{"compound": "monoclinic Hf4PdCd (1 0 0)", "space_group": "C2/m", "system": "t_film = 17.8 Å", "method": "r²SCAN", "work function [eV]": 3.99}
{"compound": "monoclinic Cu3Al4 (1 0 0)", "space_group": "C2/m", "system": "t_film = 4.4 Å", "method": "PBE+D3", "D(E) averaged from about 0.2 eV below to about 0.2 eV above E_F [states/eV per atom]": 0.356}
{"compound": "Au", "space_group": "Fm-3m", "system": "(111) surface, 4.7 Å film", "method": "PBE+D4", "D(E) averaged from about 0.2 eV below to about 0.2 eV above E_F [states/eV per atom]": 0.307}
{"compound": "tetragonal Nb5Sb4", "space_group": "I4/m", "system": "neutral H interstitial, 27-atom supercell, elemental reference states", "method": "SevenNet-0 (machine-learned potential)", "energy of formation [eV]": -0.39}
{"compound": "trigonal MgGeN2", "space_group": "P3m1", "method": "PBEsol", "C44 [GPa]": 53.76, "Poisson's ratio ν_H in the Hill approximation": 0.284, "longitudinal wave speed c_L in a polycrystal [km/s]": 7.381, "transverse wave speed c_T in a polycrystalline solid [km/s]": 4.056, "Debye temperature Θ_D from the average sound velocity [K]": 587.5}
{"compound": "rhombohedral ZnCdGaAl3O8", "space_group": "R3m", "system": "neutral Cd on the Al site, 28 atoms/cell", "method": "r²SCAN", "remark": "doubtful", "net spin magnetisation per cell [Bohr magnetons]": 0.103, "largest local spin magnetic moment μ_spin [Bohr magnetons]": 0.016}
{"compound": "cuprite Cu2O", "system": "N-for-O substitution, site fraction 1/8", "method": "PBE", "computed energy gap between occupied and unoccupied states [eV]": 0.000}
{"compound": "KO3Cl phase II (11-20)", "system": "t_film = 17.1 Å", "method": "r2SCAN+D3(BJ)", "conduction band minimum below the vacuum level [eV]": 1.09}
{"compound": "CoPdGe", "space_group": "P4/nmm", "system": "(100) surface, 5.4 Å film", "method": "PBEsol", "D(E) averaged from about 0.2 eV below to about 0.2 eV above E_F [states/eV per atom]": 1.033, "spin polarization near the Fermi level [%]": -57.55, "largest local spin magnetic moment μ_spin [Bohr magnetons]": 1.030}
{"compound": "Ge3SiO8", "space_group": "P2/m", "method": "PBE", "enthalpy of formation [eV atom⁻¹]": -1.82}
{"compound": "tetragonal HfO2 (1 0 1)", "system": "t_film = 11.7 Å", "experiment": "HfO2 (phase not stated): electron affinity = 2.7 eV", "method": "PBE", "conduction band minimum below the vacuum level [eV]": 2.54}
{"compound": "novgorodovaite (CaCH2O3Cl)", "method": "MACE-MPA-0 (machine-learned potential)", "enthalpy of formation [eV atom⁻¹]": -1.84}
{"compound": "3R-InSe", "method": "PBE+D3(BJ)", "average volume per atom [Å^3/atom]": 29.3}
{"compound": "orthorhombic Nb2C", "space_group": "Pnma", "system": "neutral B interstitial, C-rich limit, 24-atom supercell", "method": "PBE", "remark": "doubtful: it includes the strain energy of another functional's geometry", "energy of formation [eV]": -0.10}
{"compound": "M'-type YTaO4", "system": "neutral Ta vacancy, 24 atoms/cell", "method": "PBE", "average outward displacement of the defect's nearest neighbors [Å]": 0.193, "maximum atomic displacement in the host lattice [Å]": 0.336}
{"compound": "monoclinic La2Pd2ZnSn", "space_group": "Pc", "method": "PBEsol", "a-axis length [Å]": 5.946, "unit-cell parameter b [Å]": 5.867, "lattice parameter c [Å]": 8.604}